{"formula": "LaF3 (0001) surface", "case": "ligand transfer F* + AlCl3 → Cl* + AlFCl2, which hands Cl to a top La atom (originally bonded to 9 F), surface area of 1.33 nm² per cell", "xc": "r2SCAN+rVV10", "length of the new Cl-La bond in the product [Å]": 3.09}